Computed values

gas-phase ligand-exchange reaction NbHF4 + SiH4 → NbH2F3 + SiH3F by CCSD(T)//ωB97X-D3(BJ) (remark: not checked against measurements; its basis overbinds saddles with such heavy atoms, so the barrier is probably too low) -> enthalpy of activation at 298 K (singlet pathway, from separated reactants) 70.4 kJ mol⁻¹
O vacancy near the Al2O3-on-Si(001) interface after Cl addition to the defect, 0.2 Å into the amorphous Al2O3 from interface 1, the upper (001) face of Si against Al2O3 by DFT (r2SCAN) (remark: one site in one model; a metastable level in HSE06; the same calculation in HSE06 missed its lab check) -> Et − Ev (0/-1), Si 0.57 eV
monoclinic ZrO2 [P21/c], C on O's site next to F on O's site, charge 0, spin 1/2, on the O site with 4 Zr at a mean 2.21 Å and the O site with 3 Zr at a mean 2.09 Å, about C1 symmetry, nucleus: C with 4 Zr at 2.20 to 2.27 Å, part of the defect and with the most spin by DD-PBE0 on HSE06 geometries (remark: this charge is never the stable one) -> isotropic HFCC for ¹³C 19.2 MHz, dipolar part of the ¹³C hyperfine interaction, (A∥ − A_iso)/2 57.0 MHz, Voronoi spin population of the atom 0.676 electrons
a-InGaZnO (In:Ga:Zn = 10:1:1), O atom (neighbours Zn at 2.05 Å (which has 4 O), In at 2.21 Å (5 O), In at 2.22 Å (5 O), In at 2.27 Å (5 O); 1.64 Å from the defect) at an O vacancy (charge +2; the missing O was bonded to 2 In and 1 Zn; nearest metals Zn at 1.9 Å, In at 2.2 Å, In at 2.3 Å, In at 3.2 Å and In at 3.5 Å), 1 eV broadening, energy scale calibrated to ZnO's measured peak by r2SCAN with half a core hole (remark: not checked against measurements; a learned potential made the glass) -> oxygen K-edge photoabsorption cross section at peak 1 of 2 1.19 Mb, O K-edge XANES peak height (absolute cross section, 2nd of 2 peaks) 0.91 Mb